DFT results

At the r2SCAN+rVV10 level, GeSi13C14 [Pmm2] shows a theoretical VBM–CBM gap of 1.50 eV.

At the DFT (r2SCAN) level, tetragonal In₂AlP₃ [I4̄m2, no. 119] shows a heat of formation of -0.48 eV per atom.